First-principles data

Crystal; System; Method; Remark; Shortest chlorine–ruthenium distance, from the molecule to the surface [angstrom]; Shortest hafnium–oxygen distance, from the molecule to the surface [angstrom]; h(Hf) of the precursor above the uppermost heavy atom of the unperturbed layer [angstrom]; net QTAIM (Bader) charge of the adsorbed species [e]
disordered RuO2/Ru(0001) with 3.8 OH nm⁻², a stand-in for ruthenium's native oxide; "HfCl4 adsorbed on a full inhibitor layer of 3-hexyne (bound by hexyne → C6H10*; 0.6 per nm²), 1.57 nm² supercell"; r2SCAN+rVV10; one patch of a glass that a learned potential made; 2.42; 2.02; -1.6; 0.05